DFT results

Calculations on SnGd$_2$I$_2$ [P-3m1] (at 600 K) with r2SCAN+rVV10 yield a phonon frequency below which 50% of the heat is carried for a grain size of 100 nm of 42 cm^-1 and a phonon frequency below which 90% of the heat is carried for a grain size of 100 nm of 104 cm^-1. Calculations on Al$_2$Ga$_2$GeO$_8$ [C2/m] (at 300 K) with r2SCAN yield a phonon frequency below which 50% of the heat is carried for a grain size of 100 nm of 135 cm^-1 and a phonon frequency below which 90% of the heat is carried for a grain size of 100 nm of 317 cm^-1. Calculations on Fe$_2$RbS$_3$ [Cmcm] (at 300 K) with r2SCAN yield a phonon frequency below which 50% of the heat is carried for a grain size of 100 nm of 82 cm^-1 and a phonon frequency below which 90% of the heat is carried for a grain size of 100 nm of 193 cm^-1. Calculations on calcium manganese pyrophosphate [P-1] (at 300 K) with r2SCAN+U yield a phonon frequency below which 50% of the heat is carried for a grain size of 100 nm of 79 cm^-1 and a phonon frequency below which 90% of the heat is carried for a grain size of 100 nm of 264 cm^-1. Calculations on GaCuSeS [Cc] (at 300 K) with r2SCAN yield a phonon frequency below which 50% of the heat is carried for a grain size of 100 nm of 51 cm^-1 and a phonon frequency below which 90% of the heat is carried for a grain size of 100 nm of 102 cm^-1. Calculations on Al$_2$CaBa$_2$P$_4$ [C2/m] (at 600 K) with r2SCAN+rVV10 yield a phonon frequency below which 50% of the heat is carried for a grain size of 100 nm of 64 cm^-1 and a phonon frequency below which 90% of the heat is carried for a grain size of 100 nm of 217 cm^-1. With r2SCAN+rVV10, we obtain for wurtzite AlSb [P63mc] (at 300 K) a phonon frequency below which 50% of the heat is carried for a grain size of 100 nm of 74 cm^-1 and a phonon frequency below which 90% of the heat is carried for a grain size of 100 nm of 124 cm^-1. With r2SCAN+rVV10, we obtain for AgP15 [P-1] (at 600 K) a phonon frequency below which 50% of the heat is carried for a grain size of 100 nm of 149 cm^-1 and a phonon frequency below which 90% of the heat is carried for a grain size of 100 nm of 230 cm^-1. With r2SCAN+rVV10, we obtain for Sn2Se3S [Pm] (at 300 K) a phonon frequency below which 50% of the heat is carried for a grain size of 100 nm of 64 cm^-1 and a phonon frequency below which 90% of the heat is carried for a grain size of 100 nm of 111 cm^-1. Calculations on CrPSeS$_3$ [C2/m] (at 300 K) with r2SCAN+rVV10 yield a phonon frequency below which 50% of the heat is carried for a grain size of 100 nm of 60 cm^-1 and a phonon frequency below which 90% of the heat is carried for a grain size of 100 nm of 153 cm^-1. Calculations on MnFeGaO4 [Imma] (at 600 K) with r2SCAN+U yield a phonon frequency below which 50% of the heat is carried for a grain size of 100 nm of 85 cm^-1 and a phonon frequency below which 90% of the heat is carried for a grain size of 100 nm of 239 cm^-1. Calculations on VCuK$_2$S$_4$ [Fddd] (at 300 K) with r2SCAN+rVV10 yield a phonon frequency below which 50% of the heat is carried for a grain size of 100 nm of 52 cm^-1 and a phonon frequency below which 90% of the heat is carried for a grain size of 100 nm of 156 cm^-1. With r2SCAN, we obtain for BeGeN2 [Pna21] (at 300 K) a phonon frequency below which 50% of the heat is carried for a grain size of 100 nm of 149 cm^-1 and a phonon frequency below which 90% of the heat is carried for a grain size of 100 nm of 302 cm^-1. With r2SCAN+rVV10, we obtain for Mn$_2$Cd$_3$Te$_5$ [I-4m2] (at 300 K) a phonon frequency below which 50% of the heat is carried for a grain size of 100 nm of 32 cm^-1 and a phonon frequency below which 90% of the heat is carried for a grain size of 100 nm of 87 cm^-1. With r2SCAN, we obtain for La6NiGe2S14 [P3] (at 600 K) a phonon frequency below which 50% of the heat is carried for a grain size of 100 nm of 37 cm^-1 and a phonon frequency below which 90% of the heat is carried for a grain size of 100 nm of 73 cm^-1. With r2SCAN, we obtain for CaCuMg14O16 [Pmmm] (at 600 K) a phonon frequency below which 50% of the heat is carried for a grain size of 100 nm of 128 cm^-1 and a phonon frequency below which 90% of the heat is carried for a grain size of 100 nm of 368 cm^-1. Calculations on lithium selenate [R-3] (at 300 K) with r2SCAN yield a phonon frequency below which 50% of the heat is carried for a grain size of 100 nm of 54 cm^-1 and a phonon frequency below which 90% of the heat is carried for a grain size of 100 nm of 160 cm^-1. With r2SCAN, we obtain for BaMgB2O5 [P21/c, #14] (at a temperature of 300 K) a phonon frequency below which 50% of the heat is carried for a grain size of 100 nm of 54 cm^-1 and a phonon frequency below which 90% of the heat is carried for a grain size of 100 nm of 239 cm^-1. Calculations on TbRbS$_2$ [R-3m] (at 600 K) with r2SCAN+rVV10 yield a phonon frequency below which 50% of the heat is carried for a grain size of 100 nm of 60 cm^-1 and a phonon frequency below which 90% of the heat is carried for a grain size of 100 nm of 114 cm^-1. Calculations on PS$_2$F [Pnna] (at 300 K) with r2SCAN+rVV10 yield a phonon frequency below which 50% of the heat is carried for a grain size of 100 nm of 110 cm^-1 and a phonon frequency below which 90% of the heat is carried for a grain size of 100 nm of 357 cm^-1. Calculations on BaBOF$_3$ [P2$_1$/c] (at 600 K) with r2SCAN yield a phonon frequency below which 50% of the heat is carried for a grain size of 100 nm of 124 cm^-1 and a phonon frequency below which 90% of the heat is carried for a grain size of 100 nm of 854 cm^-1. Calculations on Ga2Si2O7 [P21/c] (at 600 K) with r2SCAN yield a phonon frequency below which 50% of the heat is carried for a grain size of 100 nm of 85 cm^-1 and a phonon frequency below which 90% of the heat is carried for a grain size of 100 nm of 321 cm^-1. With r2SCAN, we obtain for strontium thiogallate [Cccm] (at 600 K) a phonon frequency below which 50% of the heat is carried for a grain size of 100 nm of 59 cm^-1 and a phonon frequency below which 90% of the heat is carried for a grain size of 100 nm of 169 cm^-1. With r2SCAN, we obtain for Ni$_7$CoSi$_8$ [P-1] (at 600 K) a phonon frequency below which 50% of the heat is carried for a grain size of 100 nm of 91 cm^-1 and a phonon frequency below which 90% of the heat is carried for a grain size of 100 nm of 170 cm^-1. With r2SCAN+rVV10, we obtain for ordered In$_{0.25}$Ga$_{0.75}$Se [P6$_3$mc] (at 300 K) a phonon frequency below which 50% of the heat is carried for a grain size of 100 nm of 61 cm^-1 and a phonon frequency below which 90% of the heat is carried for a grain size of 100 nm of 101 cm^-1. Calculations on Mn3(AsO4)2 [P21/c] (at 300 K) with r2SCAN+U yield a phonon frequency below which 50% of the heat is carried for a grain size of 100 nm of 77 cm^-1 and a phonon frequency below which 90% of the heat is carried for a grain size of 100 nm of 249 cm^-1. Calculations on PdMgLa$_2$O$_6$ [R-3] (at 300 K) with r2SCAN yield a phonon frequency below which 50% of the heat is carried for a grain size of 100 nm of 110 cm^-1 and a phonon frequency below which 90% of the heat is carried for a grain size of 100 nm of 470 cm^-1. With r2SCAN+U+rVV10, we obtain for chromium(III) oxychloride [Pmmn] (at 300 K) a phonon frequency below which 50% of the heat is carried for a grain size of 100 nm of 146 cm^-1 and a phonon frequency below which 90% of the heat is carried for a grain size of 100 nm of 345 cm^-1. With r2SCAN+U, we obtain for IrNi$_2$MgO$_6$ [R3] (at 600 K) a phonon frequency below which 50% of the heat is carried for a grain size of 100 nm of 86 cm^-1 and a phonon frequency below which 90% of the heat is carried for a grain size of 100 nm of 149 cm^-1. With r2SCAN, we obtain for GaGdGe$_2$O$_7$ [P2$_1$/c] (at 300 K) a phonon frequency below which 50% of the heat is carried for a grain size of 100 nm of 61 cm^-1 and a phonon frequency below which 90% of the heat is carried for a grain size of 100 nm of 175 cm^-1. With r2SCAN+U, we obtain for CoPdTeO6 [P-31c] (at 300 K) a phonon frequency below which 50% of the heat is carried for a grain size of 100 nm of 104 cm^-1 and a phonon frequency below which 90% of the heat is carried for a grain size of 100 nm of 246 cm^-1. Calculations on ZnCa$_3$ON$_2$ [P4/mmm] (at 600 K) with r2SCAN yield a phonon frequency below which 50% of the heat is carried for a grain size of 100 nm of 111 cm^-1 and a phonon frequency below which 90% of the heat is carried for a grain size of 100 nm of 336 cm^-1.